Computed values

With r²SCAN molecular dynamics, we obtain for the recoil ejection of O from the surface of aminated m-HfO₂(001) (μ-NH₂: 3.8 per nm², μ-OH: 3.8 per nm²) (kick along the outward normal to the O atom, which has 3 O-Hf bonds to the surface and lies 2.63 Å below the highest atom, 1.06 nm² cell at 0 K) (remark: not checked against measurements) an outward kinetic energy of the emitted oxygen atom far from the surface, estimated for a recoil of 12.42 eV of 0.58 eV and an outward kinetic energy of the emitted oxygen atom far from the surface, estimated for a recoil of 14.13 eV of 2.53 eV.
Calculations on the aqueous oxidation of the Si-Si bond of Si(OH)3-SiH2PH2 (a cluster model of phosphorus-doped silicon) by H2O2 (3 further explicit waters, etchant at 1 mol/L, an alternative to the lowest path found, multistep oxidation) with r²SCAN-D4/SMD//B3LYP-D4 (remark: this method missed its lab check) yield a ΔG‡(25 °C, largest rise from reactants or any earlier minimum) of 62.2 kJ mol⁻¹.
Calculations on the wet-chemical step in which aqueous OH⁻ breaks the Si-Br bond on post-halogen-etch silicon (modeled as the cluster Si(SiH₃)₃-Br) (1 further explicit water, etchant at 1 mol/L, direct path with no adduct) with ωB97M-V/SMD//B3LYP-D4 (remark: this method missed its lab check; rough, as its top isn't a saddle; with so few waters the barrier may be far off) yield an in vacuo electronic energy contribution to the free energy of activation at 25 °C of -86.9 kJ mol⁻¹, a continuum solvation correction ΔΔG_solv to the free-energy barrier at 25 °C of 67.8 kJ mol⁻¹, a ΔZPE term of the free-energy barrier ΔG‡ at 25 °C of 6.8 kJ mol⁻¹, a ΔH‡_thermal (25 °C, excl. ZPE) of 2.8 kJ mol⁻¹ and an activation entropy term −TΔS‡ at 25 °C of 38.1 kJ mol⁻¹.
Calculations on Mn on Al's site in α-Al2O3 (R-3c) (charge 0, spin 2, about C1 symmetry, nucleus: Mn with 6 O at 1.88 to 2.08 Å, part of the defect and with the most spin) with HSE06 yield a Voronoi atomic spin population ρ of 3.729 electrons, an integrated s spin density inside the atomic PAW sphere of 0.016 electrons, an atomic p spin population ρp (PAW sphere) of 0.030 electrons and an atomic d spin population ρd (PAW sphere) of 3.675 electrons.
Calculations on Ga on Hf's site next to Si on Hf's site in HfZrO4 (Pc) (polar orthorhombic phase, Hf and Zr in alternate (001) planes, charge 0, spin 1/2, about C1 symmetry, nucleus: O with 1 Si at 1.91 Å, 1 Hf at 2.10 Å, 1 O at 2.17 Å and 1 Zr at 2.23 Å, 2.17 Å from the atom with the most spin) with HSE06 (remark: a lower, rearranged state exists) yield an isotropic ¹⁷O hyperfine constant A_iso of -62.6 MHz, an axial component of the ¹⁷O hyperfine tensor, (A∥ − A_iso)/2 of -45.3 MHz, a nuclear quadrupole coupling constant of ¹⁷O of -3.28 MHz, a ηQ of 0.58, a Voronoi atomic spin population ρ of 0.267 electrons and an integrated s spin density inside the atomic PAW sphere of 0.009 electrons.
With optB86b-vdW on r²SCAN geometries, we obtain for a germanium-on-carbon substitution in titanium monocarbide (TiC) (No. 225) (rich limits set by the pure elements or spontaneous vacancies, ignoring other compounds) (remark: not checked against measurements) a heat of solution of bulk germanium at the Ti-rich limit of 2.63 eV and a heat of solution of bulk germanium at the C-rich limit of 3.49 eV.
With r²SCAN+rVV10, we obtain for single V atom on freestanding monolayer 1H-WSe₂ with one W and three adjacent Se atoms removed from the upper face (remark: this method missed its lab check) an E_ads at the most favorable site, referenced to the isolated atom, positive for binding of 5.87 eV, an energy at the most stable site relative to bulk V of -0.96 eV and a ΔE at the most stable site, relative to an adatom on the defect-free sheet of -4.33 eV.
Calculations on the reaction Hf(CH3)2(Cp)* → Hf(CH3)(Cp)* + CH3* on Hf/N-terminated HfN(100) with harmonic transition-state theory on r²SCAN+rVV10//rev-vdW-DF2 (remark: the same calculation in rev-vdW-DF2 missed its lab check on barriers; the saddle has no imaginary mode on a rigid slab) yield a 200 °C forward rate constant, log10(k/s⁻¹) of 5.6, a 300 °C forward rate constant, log10(k/s⁻¹) of 6.8, a 400 °C forward rate constant, log10(k/s⁻¹) of 7.7 and a log10 of the backward rate constant in site⁻¹ s⁻¹ at 300 °C and unit coverages of 6.3.
With r²SCAN+rVV10, we obtain for a ferroelectric Pca2_1 Hf₀.₅Zr₀.₅O₂(001) film sandwiched between Ta-terminated TaN(111) electrodes under short-circuit conditions (8 cation planes thick, ordered alloy, rock-salt TaN strained to fit the film, abrupt single-domain model, polarization counted from cubic fluorite, with 1/2 O added for each outermost cation at its top interface) (remark: not checked against measurements; an electrode reconstructed) an up-minus-down polarization difference in n-type SBH, averaged over both electrodes of -0.19 eV, an up-polarity energy with respect to down polarity of 0.35 J m⁻² and a top-electrode voltage that equalises the energies of the two polarisation states (to first order) of -0.28 V.
With B3LYP-D4/C-PCM, we obtain for the second transition state in the aqueous cleavage of the Si-O bond of Si(OH)3-OPO(OH)2 (a cluster model of phosphosilicate glass) by water (helped by NH3) (3 further explicit waters, etchant at 1 mol/L, associative path; at this point: Si-O breaks) a Si–O distance to the leaving group of 2.297 Å and a magnitude of the imaginary vibrational frequency of 134 cm^-1.
Calculations on an O atom (bonded to 3 Ga; 2.52 Å from the defect) at an O vacancy with two H 2.7 and 4.2 Å away (charge +2; as one H on metal and a hydroxyl; the missing O was bonded to 3 Ga; the metals nearest to the vacant site are Ga at 2.0 Å, Ga at 2.1 Å, Ga at 2.4 Å, Ga at 2.8 Å and Ga at 3.4 Å) in amorphous gallium-zinc oxide (5:1 Ga:Zn) with HSE06 on r²SCAN geometries (remark: such values missed their lab check; a learned potential made the glass) yield a ¹⁷O quadrupolar coupling constant C_Q of 3.93 MHz.
Calculations on ruthenium diffusion by exchange with a vacancy in trinickel silicide (Ni₃Si) (No. 221) (on Ni's site, paired with a vacancy of Ni) with optB86b-vdW on r²SCAN geometries (remark: the same calculation in r2SCAN missed its lab check; an upper bound) yield an extrinsic diffusion activation energy (fixed vacancy concentration) of 1.00 eV.